{"compound": "La6MoO12", "space_group": "R-3", "system": "La on Mo's site", "method": "r2SCAN with HSE06 band edges", "remark": "further charges may be stable", "zero phonon line (electron capture at charge -2) [eV]": 2.76, "relaxation energy (electron capture at charge -2) [eV]": 0.81, "mean phonon energy (electron capture at charge -2) [meV]": 49, "lower bound on the Huang Rhys factor (electron capture at charge -2)": 16.5, "classical barrier to nonradiative capture (electron capture at charge -2) [eV]": 1.19, "emission peak if radiative (electron capture at charge -2) [eV]": 1.96}
{"compound": "alpha-quartz-type GaAsO4", "system": "Mo-on-As substitution", "method": "r2SCAN with HSE06 band edges", "remark": "further charges may be stable", "zero phonon line (hole capture at charge -1) [eV]": 4.41, "relaxation energy (hole capture at charge -1) [eV]": 2.15, "mean phonon energy (hole capture at charge -1) [meV]": 37, "lower bound on the Huang Rhys factor (hole capture at charge -1)": 57.6, "classical barrier to nonradiative capture (hole capture at charge -1) [eV]": 0.60, "emission peak if radiative (hole capture at charge -1) [eV]": 2.26}
{"compound": "BaZn2As2O8", "space_group": "P21/c, #14", "system": "K-on-Ba substitution", "method": "r2SCAN with HSE06 band edges", "zero phonon line (electron capture at charge 0) [eV]": 3.71, "relaxation energy (electron capture at charge 0) [eV]": 1.19, "mean phonon energy (electron capture at charge 0) [meV]": 59, "lower bound on the Huang Rhys factor (electron capture at charge 0)": 20.2, "classical barrier to nonradiative capture (electron capture at charge 0) [eV]": 1.32, "emission peak if radiative (electron capture at charge 0) [eV]": 2.51}
{"compound": "Bi4KF13", "space_group": "I-4, #82", "system": "K-on-Bi antisite defect", "method": "r2SCAN with HSE06 band edges", "remark": "further charges may be stable", "zero phonon line (electron capture at charge -1) [eV]": 5.17, "relaxation energy (electron capture at charge -1) [eV]": 2.72, "mean phonon energy (electron capture at charge -1) [meV]": 44, "lower bound on the Huang Rhys factor (electron capture at charge -1)": 62.0, "classical barrier to nonradiative capture (electron capture at charge -1) [eV]": 0.55, "emission peak if radiative (electron capture at charge -1) [eV]": 2.45}